Calculated properties

* 4H-SiC, scandium substituting for carbon (Sc_C), 2b site, CN = 4 (Si), d_avg = 1.88 Å: DD-RSH-CAM distance between Sc and its nearest neighbor C in the +1 charge state 2.17 Å, displacement of Sc from the lattice site in charge state +1 1.49 Å, distance between Sc and its nearest neighbor C in the 0 charge state 2.20 Å, displacement of Sc from the lattice site in charge state 0 1.46 Å, distance between Sc and its nearest neighbor C in the -1 charge state 2.28 Å, displacement of Sc from the lattice site in charge state -1 1.39 Å